r2SCAN+rVV10 gives Ti-doped antipolar orthorhombic Pbca ZrO2 with 6.25% of the cation sites occupied by Ti (εxx = εyy = +3% referred to the polar phase's (001) plane, this phase's own lowest-energy orientation, one SQS realization, Zr30Ti2O64) a mean Ti charge state from Bader partitioning, positive for electron loss of 2.34 e, a mean Zr charge state from Bader partitioning, positive for electron loss of 2.69 e and a mean O charge state from Bader partitioning, positive for electron loss of -1.33 e.
r2SCAN meta-GGA predicts that titanium aluminum nitride (TiAlN2) (I41/amd, no. 141) (ordered phase of the alloy) has a mean net atomic charge of Ti from Bader (QTAIM) analysis of 1.84 e, a mean net atomic charge of Al from Bader (QTAIM) analysis of 2.54 e and a mean net atomic charge of N from Bader (QTAIM) analysis of -2.19 e.
r2SCAN+rVV10 predicts that polar orthorhombic (Pca21) HfO2 with Ti on 6.25% of the cation sites ((111) film at +2% biaxial strain, one quasi-random Hf30Ti2O64 cell) has a mean Ti charge state from Bader partitioning, positive for electron loss of 2.36 e, a mean Hf charge state from Bader partitioning, positive for electron loss of 2.73 e and a mean O charge state from Bader partitioning, positive for electron loss of -1.36 e.
r2SCAN+rVV10 gives Ti-doped monoclinic Hf0.5Zr0.5O2 (P21/c) with 6.25% of cation sites substituted (εxx = εyy = +3% referred to the polar phase's (001) plane, this phase's own lowest-energy orientation, one SQS realization, Hf15Zr15Ti2O64) a mean Ti charge state from Bader partitioning, positive for electron loss of 2.35 e, a mean Hf charge state from Bader partitioning, positive for electron loss of 2.72 e, a mean Zr charge state from Bader partitioning, positive for electron loss of 2.68 e and a mean O charge state from Bader partitioning, positive for electron loss of -1.34 e.
r2SCAN+rVV10 gives tetragonal (P42/nmc) ZrO2 with Ti on 6.25% of the cation sites (stress-free, one quasi-random Zr30Ti2O64 cell) a mean Ti charge state from Bader partitioning, positive for electron loss of 2.33 e, a mean Zr charge state from Bader partitioning, positive for electron loss of 2.70 e and a mean O charge state from Bader partitioning, positive for electron loss of -1.34 e.
r2SCAN+rVV10 predicts that Ti-substituted Pca2₁ HfO2, 25% of cation sites (zero external stress, random alloy modelled by one Hf24Ti8O64 SQS) has a mean Ti charge state from Bader partitioning, positive for electron loss of 2.36 e, a mean Hf charge state from Bader partitioning, positive for electron loss of 2.73 e and a mean O charge state from Bader partitioning, positive for electron loss of -1.32 e.
r2SCAN meta-GGA predicts that TiC (Fm-3m) has a mean net atomic charge of Ti from Bader (QTAIM) analysis of 1.79 e and a mean net atomic charge of C from Bader (QTAIM) analysis of -1.79 e.
r2SCAN+rVV10 gives tetragonal (P42/nmc) HfO2 doped with 12.5 at.% Ti (cation basis) (εxx = εyy = -2% referred to the polar phase's (111) plane, this phase's own lowest-energy orientation, one SQS realization, Hf28Ti4O64) (remark: the tetragonal cell is distorted, and is tetragonal only on average; the atoms moved further after the cell was relaxed, which leaves some stress) a mean Ti charge state from Bader partitioning, positive for electron loss of 2.35 e, a mean Hf charge state from Bader partitioning, positive for electron loss of 2.73 e and a mean O charge state from Bader partitioning, positive for electron loss of -1.34 e.